Calculated properties

Crystal, Symmetry, System, lab value, Theory, Remark, Result
Ge2SbGaTe5, P3m1, +2.4% [0001] uniaxial strain, -, rev-vdW-DF2, -, mean transverse normal strain -0.596 %
HfSnO4, P-4m2, at 5 GPa, -, GLLB-SC, -, calculated band gap 4.10 eV
HfZrCl8, P2, -, -, PBE+D3(BJ), -, shortest Cl–neighbor distance in the first coordination shell 2.320 angstrom; distance from chlorine to the furthest atom in its first coordination sphere 2.675 angstrom
La3AlGe, Pm-3m, -, -, DFT-PBE, -, DOS within ~0.2 eV of E_F 1.108 states/eV per atom; G_H 20.00 GPa; E_Hill 51.16 GPa; elastic constant C11 96.73 GPa; elastic constant C12 9.50 GPa; elastic constant C44 11.14 GPa
Zr2AgNi, P4/mmm, -, -, PET-OMat-S (machine-learned potential), -, average volume per atom 18.2 A^3/atom
Nb3W3Co6Ag, Cm, -, -, DFT-r2SCAN, doubtful: it includes the strain energy of another functional's geometry, ΔH_f 0.18 eV atom⁻¹
indium(II) sulfide, C2/m, -, "InS (orthorhombic, Pnnm): electron mass 0.4 m_e", PBE+D3(BJ), -, conduction-band effective mass 0.27 mₑ
CaMgGe, F-43m, "(111)-plane biaxial strain: -3%, cell clamped out of plane", -, DFT-PBEsol, doubtful, average ε_∞ 13.18; polarization-averaged long-wavelength refractive index 3.631
AgAlSSe, Cc, -0.75% (010) biaxial strain, -, DFT-PBE, -, distance from silver to the furthest atom in its first coordination sphere 2.708 angstrom; out-of-plane strain normal to (010) 0.709 %
Ge4SSe3, Pm, -2.4% (001) biaxial strain, -, rev-vdW-DF2, doubtful: the gap is so narrow that the bands may be inverted, conduction-band effective mass 0.22 mₑ
Ba2RuNbO6, P4/mmm, +1.6% biaxial strain in the (110) plane, -, DFT-PBE, -, average volume per atom 13.9 A^3/atom
TaCrAlC, P6_3mc, -, -, DFT-r2SCAN, -, average volume per atom 12.7 A^3/atom
CsSnI2Br, P4/mmm, +1.6% biaxial strain in the (001) plane, -, DFT (LDA), doubtful, E(ε) − E(0) 3.470 meV atom⁻¹
GeC7, P-43m, -, -, GW (G₀W₀@PBE), -, calculated band gap 3.50 eV
CoNi, P4/mmm, -0.75% (001) biaxial strain, -, DFT-PBEsol, -, average volume per atom 10.3 A^3/atom
dimolybdenum nitride, R-3m, -0.75% (0001) biaxial strain, "unstrained Mo2N (cubic, Fm-3m): density 9.46 g/cm³ (298 K)", DFT-PBE, -, length of lattice vector a 2.879 angstrom; length of lattice vector c 15.04 angstrom; ρ 9.501 g/cm^3; mean nearest-neighbor separation 2.146 angstrom; shortest N–neighbor distance in the first coordination shell 2.146 angstrom; distance from nitrogen to the furthest atom in its first coordination sphere 2.146 angstrom